1. Al2O3/Al0.25Ga0.75N(0001) interface with a nearby nitrogen vacancy, 6.1 Å into Al0.25Ga0.75N from interface 2, N-face Al0.25Ga0.75N (000-1) / Al2O3, mixed 1 Al, 3 Ga coordination: hybrid DFT (HSE06) (remark: one site in one model; this method missed its lab check) Fermi level above the amorphous Al2O3 VBM at which charge states +1 and 0 have equal formation energy 4.32 eV, EC − Et (+1/0, a-Al2O3) 1.12 eV, Fermi level position above the Al0.25Ga0.75N VBM where the stable charge state changes between 0 and -1 3.46 eV, (0/-1) charge transition level below the CBM of Al0.25Ga0.75N 0.25 eV, Fermi level above the amorphous Al2O3 VBM at which charge states 0 and -1 have equal formation energy 4.51 eV, EC − Et (0/-1, a-Al2O3) 0.93 eV
2. α-cristobalite SiO2(101) with 4.9 single silanols per nm², reaction O-H* + Ge2H6 → O-GeH3* + GeH4 (first ligand exchange; GeH3 = germyl), 1.63 nm² cell: r²SCAN+rVV10 equilibrium length of the product's newly created Ge-O bond 1.80 Å
3. cubic Y2O3 in Ia-3, Hf on Y's site next to Si on Y's site, charge 0, C1 symmetry, local vibrational mode: the 2nd highest of 3, mainly a stretch of O-Si: DFT (r2SCAN) fraction of the mode's kinetic energy on an O atom 1.70 Å from the defect's Si (larger fraction of 2 such atoms) 0.55, KE(defect Si)/KE(mode) 0.35, proportion of the vibrational mode's kinetic energy carried by an O neighbour 1.70 Å away from the Si of the defect (lesser share of 2 such neighbours) 0.03, angular deviation from ⟨100⟩ of the motion of the silicon atom in the defect 26 deg
4. the reaction Ru(EtCp)2* → Ru(cyclo[C(CHCH3)CHCHCHCH])(EtCp)* + H* on Ru(0001) precovered with 3.8 CO per nm², 1.59 nm² cell: harmonic transition-state theory on rev-vdW-DF2 (remark: this method missed its lab check on clean surfaces' barriers; any barrier to entering the layer is left out; may be too fast, as any rise to the separated fragments isn't counted) log10 of the unblocked reaction probability per gas-surface encounter at 300 °C (no blocking by the layer) 0.0
5. clean monoclinic HfO2(-111), reaction Si2Cl6 → SiCl3* + SiCl3* (dissociative adsorption; SiCl3 = trichlorosilyl), 1.31 nm² supercell: rev-vdW-DF2//r²SCAN+rVV10 (remark: not checked against measurements) reaction energy ΔEr with respect to the isolated reactants 0.25 eV, reaction energy from separated reactants to product at the most stable site found -2.70 eV
6. amorphous InZnO_x (In/Zn = 1/5), O atom (of a hydroxyl; neighbours Zn at 1.99 Å (which has 5 O), Zn at 2.03 Å (4 O), In at 2.57 Å (4 O); H at 0.994 Å; 0.99 Å from the defect) at interstitial H (charge -1; as a hydroxyl; nearest metals Zn at 2.4 Å, Zn at 2.4 Å, Zn at 2.7 Å, Zn at 2.7 Å and Zn at 3.0 Å): r²SCAN ΔSCF (remark: a learned potential made the glass; it may ionize in a larger cell; metals trap two of the electrons, and in HSE06 such forms are almost never as stable as charge +1; includes a lasting rearrangement of the glass; without the cell's charged background, about 0.2 eV higher per unit of positive charge) O 1s binding energy relative to the average for oxygen in the defect-free film 0.69 eV
7. A-type lanthanum oxide, Cu_{La}, spin state with total moment 1 μB for defect charge -1 and 0 μB for defect charge -2: hybrid DFT (HSE06) (remark: it has rearranged away from the named sites; the host also self-traps holes; such energies were too low in their lab check) vertical PL energy, valence band hole captured by the defect at q = -2 0.87 eV, vertical excitation energy from the VBM to the defect level, initial charge state -1 4.58 eV
8. Mo(110), with half a layer of O in threefold hollows (2×1), C atom (in C11H19O2; bonded to 3 H and C; one of 6 alike) of reacted 2,2,6,6-tetramethyl-3,5-heptanedione (enol) (split into C11H19O2 (on Mo) and H (on O)), coverage 0.55 per nm²: r²SCAN ΔSCF on r²SCAN+rVV10 geometries (remark: its lab check passed, but had no case like this; other products may be lower) C 1s BE (vs. EF, one-point calibration to experiment) 284.86 eV
9. vacancy-compensated Ho-doped Pca2₁ Hf0.5Zr0.5O2, Ho on 18.8% of cation sites and vacancies on 4.69% of O sites, zero stress, one Hf13Zr13Ho6O61 special quasirandom structure (SQS): r²SCAN+rVV10 (remark: the polar phase is strongly distorted; a more distorted form of the stress-free polar phase is lower) mean Born charge of holmium 3.94 e, mean Born charge of hafnium 5.15 e, mean Born charge of zirconium 5.23 e, mean Born charge of oxygen -2.60 e
10. Ta diffusion along the Rh(111)/N-terminated TiN(111) coincidence interface, periodic interface cell with 16:13 surface cells, 13.9° between the lattices, TiN strain -0.4% × -0.4%: DFT (PBEsol) (remark: the same calculation in r2SCAN missed its lab check; an idealized interface) Ta_Rh–V_Rh pair migration barrier along [-101] 2.50 eV, Ta_Rh–V_Rh pair migration barrier along [1-21] 2.50 eV
11. bare Cu(110), ordered monolayer of the phosphonic acid C18H39O3P (R-PO(OH)2 → RPO3H* + ½ H2, R = octadecyl), 3.19 molecules per nm², 2 per cell: rev-vdW-DF2 (remark: this kind of calculation missed its lab check; such changes were mostly too negative; a thicker slab binds a little more weakly) ΔΦ -1.06 eV
12. indium arsenide in F-43m, fully relaxed (111)[1-10] shear deformation: DFT (r2SCAN) volume strain εV under 1.4% applied shear strain 0.0 %, volume strain εV under 3.5% applied shear strain 0.0 %, volume strain εV under 7% applied shear strain -0.1 %, volume strain εV under 10.5% applied shear strain -0.3 %, volume strain εV under 14% applied shear strain -0.5 %, volume strain εV under 17.5% applied shear strain -0.9 %
13. ruthenium aluminide in Pm-3m, step kink (step edge ∥ [1-11]) on the (110) surface, unreconstructed vicinal (10 7 -2), kink separation 12.0 Å, terrace width 8.9 Å, kink Al excess of +0.5 atoms relative to crystal and terraces, Al atoms of coordination 12 (neighbours within 3.09 Å), averaged: DFT (PBEsol) displacement u⊥ from the bulk lattice site (normal to the vicinal plane, positive outwards) 0.01 Å, average change from bulk in the lengths of bonds to neighboring atoms -0.2 %
14. a-InGaZnO4 (6.9 OH/nm²), O atom (in C6H19N3OTa; bonded to H and Ta) of the adsorbed product of the step O-Ta(NMe2)4* + H2O → O-Ta(NMe2)3(OH)* + HNMe2 (earlier: Ta(NMe2)5 binds at O-H and loses NMe2 as HNMe2), 0.86 nm⁻² coverage: r²SCAN on r²SCAN+rVV10 geometries (remark: one small patch, and a learned potential made the glass; the surface is metastable, as it has a lower form; the product may have lower forms) ground-state partial charge on O from Bader analysis -1.24 e, Bader charge on O in the core-hole state, including the charge of the hole -0.75 e, adsorbate's uptake of Bader electrons in response to core ionisation (overstates the charge transfer) 0.21
15. an O vacancy holding one H in amorphous In2O3 (in cells of 150 atoms), charge +1, with H bonded to In at 2.07 Å, In at 2.12 Å, In at 2.34 Å, and 2.47 Å from the nearest O: DFT (r2SCAN) (remark: a learned potential made the glass; this method's wavenumbers just missed their lab check) highest harmonic wavenumber of H 988 cm-1, QB(H) -0.51 e
16. bare Ge(001) slab with the (2×1) reconstruction, band of the Ge-H stretch of GeH bonded to B and two Ge (one mode per cell) at the reacting site after the step BH3(g) → BH2* + H* (at the two atoms of one dimer (bare Ge and bare Ge)), cell area 2.6 nm²: DFT (PBEsol) (remark: other bonds also changed, which the equation doesn't show; the product may have lower forms) average bond length for the stretching mode 1.562 Å